Simulation summary

compound; system; theory; result
single gas-phase pair of neutral V and As atoms; in the lowest electronic state located; scalar-relativistic r2SCAN; "energy of the next electron configuration found above the lowest (1.6 Å apart) 0.33 eV; energy of the next electron configuration found above the lowest (1.8 Å apart) 0.82 eV; energy of the next electron configuration found above the lowest (2 Å apart) 0.71 eV"
single gas-phase pair of neutral Rb and Sr atoms; in the lowest electronic state located; scalar-relativistic r2SCAN; "energy of the next electron configuration found above the lowest (2.8 Å apart) 0.31 eV; energy of the next electron configuration found above the lowest (3 Å apart) 0.22 eV; energy of the next electron configuration found above the lowest (3.25 Å apart) 0.06 eV; energy of the next electron configuration found above the lowest (3.5 Å apart) 0.12 eV; energy of the next electron configuration found above the lowest (3.75 Å apart) 0.29 eV; energy of the next electron configuration found above the lowest (4 Å apart) 0.44 eV"
single gas-phase pair of neutral Co and Y atoms; in the lowest electronic state located; scalar-relativistic r2SCAN; "energy of the next electron configuration found above the lowest (0.4 Å apart) 0.05 eV; energy of the next electron configuration found above the lowest (0.45 Å apart) 0.19 eV; energy of the next electron configuration found above the lowest (0.5 Å apart) 0.72 eV; energy of the next electron configuration found above the lowest (0.6 Å apart) 0.08 eV; energy of the next electron configuration found above the lowest (1.1 Å apart) 0.99 eV; energy of the next electron configuration found above the lowest (1.2 Å apart) 0.86 eV"
single gas-phase pair of neutral Al and Kr atoms; in the lowest electronic state located; scalar-relativistic r2SCAN; "energy of the next electron configuration found above the lowest (0.6 Å apart) 0.29 eV; energy of the next electron configuration found above the lowest (0.7 Å apart) 0.44 eV; energy of the next electron configuration found above the lowest (0.8 Å apart) 0.20 eV; energy of the next electron configuration found above the lowest (0.9 Å apart) 0.33 eV; energy of the next electron configuration found above the lowest (1 Å apart) 0.87 eV; energy of the next electron configuration found above the lowest (2.8 Å apart) 0.85 eV"
pair of neutral Sc atoms in vacuum; in the lowest electronic state located; scalar-relativistic r2SCAN; "energy of the next electron configuration found above the lowest (1.8 Å apart) 0.03 eV; energy of the next electron configuration found above the lowest (2 Å apart) 0.08 eV; energy of the next electron configuration found above the lowest (2.2 Å apart) 0.16 eV"
single gas-phase pair of neutral He and Na atoms; in the lowest electronic state located; scalar-relativistic r2SCAN; "energy of the next electron configuration found above the lowest (0.05 Å apart) 0.33 eV; energy of the next electron configuration found above the lowest (0.07 Å apart) 0.59 eV; energy of the next electron configuration found above the lowest (0.1 Å apart) 0.94 eV; energy of the next electron configuration found above the lowest (0.3 Å apart) 0.91 eV; energy of the next electron configuration found above the lowest (0.35 Å apart) 0.82 eV; energy of the next electron configuration found above the lowest (0.4 Å apart) 0.77 eV"
single gas-phase pair of neutral Ga and Pd atoms; in the lowest electronic state located; scalar-relativistic r2SCAN; "energy of the next electron configuration found above the lowest (1.1 Å apart) 0.05 eV; energy of the next electron configuration found above the lowest (1.2 Å apart) 0.60 eV; energy of the next electron configuration found above the lowest (1.3 Å apart) 0.83 eV; energy of the next electron configuration found above the lowest (1.4 Å apart) 0.99 eV"
single gas-phase pair of neutral Cr and Pd atoms; in the lowest electronic state located; scalar-relativistic r2SCAN; energy of the next electron configuration found above the lowest (2.2 Å apart) 0.26 eV